Simulation summary

InAl₂Sb₃ (indium aluminum antimonide) [No. 156], at 4.5 GPa by PBEsol+SOC => hole mass (harmonic mean over directions) 0.122 m_e
ZrPbO₂Se [No. 99], -1% biaxial strain in the (100) plane by GGA-PBE => hole mass (harmonic mean over directions) 0.586 m_e, energy relative to the unstrained cell 1.828 meV/atom, mean in-plane stress, positive in tension -1.424 GPa
Ge5Si11 [Pm], +0.5% biaxial strain in the (001) plane by GGA-PBEsol => hole mass (harmonic mean over directions) 0.166 m_e, energy relative to the unstrained cell 0.668 meV/atom, mean in-plane stress, positive in tension 1.019 GPa
SrTiO₃ (strontium titanate) [No. 99] by rev-vdW-DF2 (remark: doubtful) => hole mass (harmonic mean over directions) 1.176 m_e
CdZnTe2 [R3m], -1.2% biaxial strain in the (0001) plane by WC => hole mass (harmonic mean over directions) 0.135 m_e
ordered Sn₀.₅Si₀.₅C [No. 186], +3% shear strain between [1-100] and [0001] by DFT-LDA => hole mass (harmonic mean over directions) 0.480 m_e
In2BN3 [Cmc21] by GGA-PBEsol => hole mass (harmonic mean over directions) 0.790 m_e
ScB₂N₃ [No. 42], on the lattice of AlB2N3 by r2SCAN+rVV10 (remark: doubtful) => hole mass (harmonic mean over directions) 1.678 m_e
GaN (gallium nitride), +1.5% biaxial strain in the (0001) plane, other dimensions held by PBE+D3(BJ) => hole mass (harmonic mean over directions) 0.357 m_e, energy relative to the unstrained cell 6.966 meV/atom, mean in-plane stress, positive in tension 5.949 GPa [measured: unstrained GaN (P63mc): hole mass 0.6 m_e (300 K)]
Ge3Si3N8 [Pm], -2.25% uniaxial strain along [010] by GGA-PBEsol (remark: doubtful) => hole mass (harmonic mean over directions) 3.572 m_e
Ga₂InSc₂Y₂N₇ [No. 44], -1% biaxial strain in the (010) plane by r²SCAN => hole mass (harmonic mean over directions) 0.511 m_e, energy relative to the unstrained cell 3.047 meV/atom, mean in-plane stress, positive in tension -4.178 GPa
ordered GaAl₀.₅In₀.₅O₃ [No. 146], at 2 GPa by GGA-PBEsol => hole mass (harmonic mean over directions) 1.661 m_e
cubic strontium magnesium tungstate, at 2 GPa by r²SCAN (remark: doubtful) => hole mass (harmonic mean over directions) 1.348 m_e
BaFBr [P4/nmm], on the lattice of BaFCl by GGA-PBEsol => hole mass (harmonic mean over directions) 0.973 m_e
ScIn₄GaN₆ (scandium indium gallium nitride) [No. 12] by GGA-PBEsol => hole mass (harmonic mean over directions) 0.547 m_e, shear modulus (Hill average) 100.0 GPa, Young's modulus (Hill average) 254.3 GPa, Poisson's ratio (Hill average) 0.271, longitudinal speed of sound in a polycrystal 6.441 km/s
Cd2Ga2O5 [P-3m1] by rev-vdW-DF2 => hole mass (harmonic mean over directions) 1.826 m_e
CdZn₂Te₃ (cadmium zinc telluride) [No. 8], Cm order with 44% unlike pairs by GGA-PBE => hole mass (harmonic mean over directions) 0.184 m_e
AlNbO₄ (aluminum niobate) [No. 115], at 12 GPa by mBJ (remark: doubtful) => hole mass (harmonic mean over directions) 1.221 m_e
ordered MoS₀.₅Se₁.₅ [No. 44], +2% biaxial strain in the (010) plane, other dimensions held by r2SCAN+D3(BJ) => hole mass (harmonic mean over directions) 0.785 m_e
ordered W₀.₇₅Mo₀.₂₅Se₂ [No. 44], -2.25% biaxial strain in the (010) plane, other dimensions held by PBE+D3(BJ) (remark: doubtful) => hole mass (harmonic mean over directions) 0.989 m_e
PbCdSe2 [I4/mcm] by GLLB-SC => hole mass (harmonic mean over directions) 0.314 m_e
CaCdF₄ (calcium cadmium fluoride) [No. 123], +1.6% biaxial strain in the (100) plane, other dimensions held by DFT-LDA => hole mass (harmonic mean over directions) 1.947 m_e, energy relative to the unstrained cell 4.911 meV/atom, mean in-plane stress, positive in tension 3.643 GPa
HfSn₃O₈ (hafnium tin oxide) [No. 65], at 1.5 GPa by GGA-PBEsol => hole mass (harmonic mean over directions) 0.997 m_e
ScGaO3 [R3c], on the lattice of ScAlO3 by mBJ (remark: doubtful) => hole mass (harmonic mean over directions) 2.342 m_e